Crystal, Symmetry, Case, Theory, Remark, Result
Ca₅Ga₂N₄, "Cmce, no. 64", calculated at 600 K, DFT (r2SCAN), "metallic, and in good metals electrons carry most of the heat; the lattice part leaves out scattering by electrons, so may be too high", phonon thermal conductivity in the a direction inside one 100 nm grain 2.0 W m-1 K-1; κ_L along b in a single 100 nm grain 2.0 W m-1 K-1; lattice thermal conductivity along the c axis within a single 100 nm grain 1.7 W m-1 K-1
NH4Co(HCO2)Cl2, C2/c, -, r2SCAN+U+rVV10, -, specific heat at constant volume at 298 K 0.853 J/g·K
Na(C₂H₅O₂N)(NO₃), "Cc, no. 9", n-type carriers, HSE06 with spin–orbit coupling, -, Seebeck coefficient α for a doping density of 1e+18/cm³ at 300 K -683 μV/K; Seebeck coefficient α for a doping density of 1e+19/cm³ at 300 K -485 μV/K; Seebeck coefficient α for a doping density of 1e+20/cm³ at 300 K -288 μV/K; Seebeck coefficient α for a doping density of 1e+21/cm³ at 300 K -102 μV/K
Cs₃(B₁₂H₁₂)Br, "R3̄m, no. 166", n-type carriers, HSE06 with spin–orbit coupling, -, Seebeck coefficient α for a doping density of 1e+18/cm³ at 600 K -470 μV/K; Seebeck coefficient α for a doping density of 1e+19/cm³ at 600 K -276 μV/K; Seebeck coefficient α for a doping density of 1e+20/cm³ at 600 K -112 μV/K
BaGd2O4, Fd-3m, -, DFT (r2SCAN), without LO-TO splitting, ω_max(Γ) 545 cm^-1
Ba₇Sn(BO₃)₆, "R3̄, no. 148", -, DFT (r2SCAN), -, ΔH_f -2.92 eV/atom
La₄O₄Se₂S, "Amm2, no. 38", -, DFT (r2SCAN), -, effective longitudinal optical phonon frequency 39 meV
type-II clathrate Ge, Fd-3m, electrons, hybrid DFT (HSE06), -, Seebeck coefficient α for a doping density of 1e+18/cm³ at 300 K -402 μV/K; Seebeck coefficient α for a doping density of 1e+19/cm³ at 300 K -212 μV/K; Seebeck coefficient α for a doping density of 1e+20/cm³ at 300 K -68 μV/K
Ba5Al5Sn, P-6m2, -, DFT (r2SCAN), -, electron-phonon resistivity at 300 K 82.0 μΩ·cm
TlV₅S₈, "Cm, no. 8", -, r2SCAN and PBEsol+U, signs depend on the cell's orientation, piezoelectric coefficient d11 1.7 pC/N; piezoelectric coefficient d12 1.0 pC/N; piezoelectric coefficient d13 -1.9 pC/N; piezoelectric coefficient d15 -0.5 pC/N; piezoelectric coefficient d24 -5.5 pC/N; piezoelectric coefficient d26 5.9 pC/N
2H-CuFeO₂, -, calculated at 300 K, r2SCAN+U, -, third-order anharmonic force in classically sampled thermal configurations as a percent of the harmonic force 18; percentage contribution of four-phonon processes to the scattering of heat-carrying phonons 17; percentage of lattice thermal conductivity from wave-like tunnelling 1
Cd₄ZnS₅, "R3m, no. 160", -, DFT (r2SCAN), -, centroid of the Cd-projected phonon DOS 101 cm^-1; centroid of the Zn-projected phonon DOS 128 cm^-1; centroid of the S-projected phonon DOS 251 cm^-1